With r2SCAN+rVV10, we obtain for ordered InSe0.5S0.5 [R3m] a shear modulus of 16 GPa and a Young's modulus of 41 GPa.
With DFT-r2SCAN, we obtain for AgCuZnSnSe4 [I-4] a shear modulus of 21 GPa and a Young's modulus of 55 GPa.
Calculations on Ce2Ni3Si5 [Ibam] with DFT-r2SCAN yield a shear modulus of 83 GPa and a Young's modulus of 205 GPa.
Calculations on Y3InO6 [R-3] with DFT-r2SCAN yield a shear modulus of 62 GPa and a Young's modulus of 163 GPa.
With DFT-r2SCAN, we obtain for NiPtO2 [R-3m] a shear modulus of 84 GPa and a Young's modulus of 223 GPa.
With r2SCAN+rVV10, we obtain for Sc3Se4 [Cmmm] a shear modulus of 47 GPa and a Young's modulus of 116 GPa.
With r2SCAN+rVV10, we obtain for germanium ditelluride [I-42d] a shear modulus of 10 GPa and a Young's modulus of 24 GPa.
Calculations on Sc2TiPt3 [Immm] with DFT-r2SCAN yield a shear modulus of 53 GPa and a Young's modulus of 143 GPa.
Calculations on Pt15GeB16 [Cm] with DFT-r2SCAN yield a shear modulus of 62 GPa and a Young's modulus of 168 GPa.
Calculations on Pt3Bi4Te2 [C2/m] with r2SCAN+D4 yield a shear modulus of 19 GPa and a Young's modulus of 50 GPa.
Calculations on Ti2S [Pnnm] with DFT-r2SCAN yield a shear modulus of 92 GPa and a Young's modulus of 232 GPa.
Calculations on Ca2AuP [P21/m] with r2SCAN+rVV10 yield a shear modulus of 34 GPa and a Young's modulus of 86 GPa.
Calculations on Mg3MnO4 [C2/m] with r2SCAN+U yield a shear modulus of 112 GPa and a Young's modulus of 274 GPa.
Calculations on TlBiO3 [R3c] with DFT-r2SCAN yield a shear modulus of 15 GPa and a Young's modulus of 43 GPa.
With r2SCAN+rVV10, we obtain for AuSi [Cmcm] a shear modulus of 30 GPa and a Young's modulus of 77 GPa.
Calculations on BeCr2O4 [Pnma] with r2SCAN+rVV10 yield a shear modulus of 127 GPa and a Young's modulus of 321 GPa.
Calculations on HfTaN2 [P4/mmm] with DFT-r2SCAN yield a shear modulus of 149 GPa and a Young's modulus of 386 GPa.
Calculations on Ti2Nb2SiC3 [P63/mmc] with DFT-r2SCAN yield a shear modulus of 130 GPa and a Young's modulus of 331 GPa.
With r2SCAN+rVV10, we obtain for Nb2AlB6 [P6/mmm] a shear modulus of 165 GPa and a Young's modulus of 406 GPa.
With DFT-r2SCAN, we obtain for BaPd5Sn3 [Cmcm] a shear modulus of 22 GPa and a Young's modulus of 62 GPa.
Calculations on orthorhombic Gd2TiO5 with r2SCAN+rVV10 yield a shear modulus of 67 GPa and a Young's modulus of 174 GPa.
Calculations on Tl2Cu2SnTe4 [Fmm2] with DFT-r2SCAN yield a shear modulus of 15 GPa and a Young's modulus of 39 GPa.
Calculations on Y3GeS2 [P-3m1] with r2SCAN+rVV10 yield a shear modulus of 55 GPa and a Young's modulus of 134 GPa.
With r2SCAN+rVV10, we obtain for Mg4Nb2O9 [P-3c1] a shear modulus of 82 GPa and a Young's modulus of 210 GPa.